When CoPaUS4 (space group P-1) is calculated with HSE06, the calculated band gap is 0.40 eV.